At the DFT (PBEsol) level, a nitrogen-on-carbon substitution ($\mathrm{N_{C}}$) in rocksalt titanium carbide (remark: not checked against measurements) shows an Ω$_{rel}$ of -1.3 Å3, a biaxial strain coefficient of the formation energy, (001) plane, tensile strain positive of 33 meV/% and a ∂E$_{form}$/∂ε for [100] uniaxial loading with free lateral relaxation, tensile strain positive of 13 meV/%.
According to PBEsol ΔSCF on HSE06 geometries, a Si atom (bonded to 4 C at 1.70 to 1.90 Å; bonded to the added C; 4.0 Å into the 4H-SiC from the interface at the C face (000-1) of 4H-SiC) at interstitial C (charge -2; 5.9 Å into the 4H-SiC from the interface at the C face (000-1) of 4H-SiC) in a stack of SiO$_2$/4H-SiC structure with polar interfaces (remark: atoms' shifts narrowly missed their lab check; one small model of the interface; includes a wider rearrangement of the stack; atoms move off their sites; the frozen core made Si's shifts 12% too large in test molecules) has a ΔBE(Si 2p) vs. the interior average of defect-free 4H-SiC of -1.74 eV, an initial-state (IS) core-level shift ΔE$_{IS}$ of Si 2p, with the mean binding energy inside defect-free 4H-SiC taken as zero of -1.70 eV and a Si 2p CLS, final-state part (ref. mean line inside defect-free 4H-SiC) of -0.04 eV.